Simulation summary

| Compound | System | Method | Shortest As-Cl distance (center to ligand) [Å] | Longest As-Cl distance (center to ligand) [Å] | As-O distance [Å] | Cl-As-Cl angle [degrees] | Smallest Cl-As-O angle [degrees] | Largest Cl-As-O angle [degrees] |
|---|---|---|---|---|---|---|---|---|
| gaseous AsCl2(OiPr)⁻ | doublet, anion of: dichloro(isopropoxy)arsine | ωB97X-D3(BJ) | 2.461 | 2.510 | 1.773 | 166 | 90 | 92 |